With HSE06, we obtain for rhombohedral Al3Ga2P3As2 (R3m) (under biaxial strain of -0.5% in the (0001) plane) a calculated energy gap of 1.9 eV.